1. GaN(10-10) passivated with one NH2 group per top-layer Ga and one H atom per top-layer N, reaction NH2* + H2O2 → OOH* + NH3 (surface group's replacement), slab area 0.99 nm² per cell: r2SCAN+rVV10 (remark: not checked against measurements) E_act (adsorbed reactants → TS) 0.77 eV, E(TS) − E(separated reactants) -0.14 eV, backward barrier from an intermediate 0.31 eV
2. ScF3(100) at its fivefold site, ligand transfer F* + Al(C2H5)3 → C2H5* + AlF(C2H5)2, which hands C2H5 to a top Sc atom (originally bonded to 5 F), 1.62 nm² cell: ωB97M-V//r2SCAN+rVV10 (remark: r2SCAN+rVV10 missed its lab check on barriers; no saddle was found; the product has a lower form) E(TS) − E(adsorbed state) 3.33 eV